formula  case  method  remark  E_ads − E_ads(clean surface), positive if weaker [eV]
O2 adsorbed on Rh(211) already carrying 2.8 CH2CHCH2 adsorbates per square nanometre  periodic surface cell of 1.07 square nanometres  optB88-vdW//rev-vdW-DF2  the same calculation in rev-vdW-DF2 missed its lab check on clean surfaces; an adsorbed state may be short-lived; it may split as it lands  0.24
AlH3(N(CH3)3) adsorbed on Al/Sc-terminated Al3Sc(111) precovered with 2.5 Me-amd per nm²  2.03 nm² cell, Me-amd: N,N'-dimethylacetamidinate  rev-vdW-DF2  this method missed its lab check on clean surfaces; the layer rearranges into a higher form than its reference, and a lower one may exist; it may split as it lands; an adsorbed state may be short-lived; the clean surface's cell may differ in width  0.41
Ti(N(CH3)2)2Cl2 adsorbed on Si-terminated C54-TiSi2(111) precovered with 8.8 Si per nm²  1.36 nm² cell  rev-vdW-DF2  this method missed its lab check on clean surfaces; it binds differently on the clean surface  0.87
WO2Cl2/N(CH3)2-covered tetragonal WSi2(112) (Si-terminated, 4.0 N(CH3)2/nm²)  periodic surface cell of 1.24 square nanometres  optB88-vdW//rev-vdW-DF2  the same calculation in rev-vdW-DF2 missed its lab check on clean surfaces; the surface itself rearranges; the layer rearranges into a higher form than its reference, and a lower one may exist; it may split as it lands  1.36
TaBr5(ads) on TaSi2(10-12) (Si-term., 3.9 N(CH3)2/nm² preadsorbed)  periodic surface cell of 1.53 square nanometres  rev-vdW-DF2  this method missed its lab check on clean surfaces; it may split as it lands; an adsorbed state may be short-lived; it binds differently on the clean surface  1.46
NH2NH adsorbed on a Ru(10-15) slab already carrying 2.4 Me-amd per nm²  1.69 nm² cell, Me-amd: N,N'-dimethylacetamidinate  RPBE//rev-vdW-DF2  the same calculation in rev-vdW-DF2 missed its lab check on clean surfaces; the clean surface was searched harder than the layer; the clean surface's cell may differ in width  1.49
AlI3* on Al/Ni-terminated NiAl(110) with 3.0 EtCp/nm²  periodic surface cell of 1.64 square nanometres  rev-vdW-DF2  this method missed its lab check on clean surfaces; an adsorbed state may be short-lived; it may split as it lands; the clean surface's cell may differ in width; it binds differently on the clean surface  0.40
SiCl4 on the Si-terminated (110) surface of Mo3Si precovered with 17.7 Mo/nm²  periodic surface cell of 1.35 square nanometres  RPBE//rev-vdW-DF2  the same calculation in rev-vdW-DF2 missed its lab check on clean surfaces; an adsorbed state may be short-lived; it may split as it lands; it binds differently on the clean surface  -0.30